First-principles data

When monoclinic BiMnO$_3$ [C2/c] is calculated with r²SCAN+U, the formation energy per atom is -1.68 eV atom⁻¹.
We ran r2SCAN meta-GGA on tetragonal Hf$_3$VRh$_2$ [P4/mmm] and found that its formation energy per atom is -0.64 eV atom⁻¹.
When tetragonal Mg$_6$PdGa [I4/mmm] is calculated with r2SCAN meta-GGA, the formation energy per atom is -0.22 eV atom⁻¹.
When monoclinic BaAg$_2$Bi$_2$ [P2$_1$/m] is calculated with r²SCAN+rVV10, the formation energy per atom is -0.47 eV atom⁻¹.
When monoclinic Ca$_3$Ac$_2$UAs$_6$ [C2/m] is calculated with r²SCAN+rVV10, the formation energy per atom is -1.38 eV atom⁻¹.
When LiLa3SiS7 [P63] is calculated with r2SCAN meta-GGA, the formation energy per atom is -2.04 eV atom⁻¹.
When TaCo3In2 [P4/mmm] is calculated with r2SCAN meta-GGA, the formation energy per atom is -0.01 eV atom⁻¹.
We ran r2SCAN meta-GGA on trigonal NaPtNpO$_6$ [P$\bar{3}$1c] and found that its formation energy per atom is -1.82 eV atom⁻¹.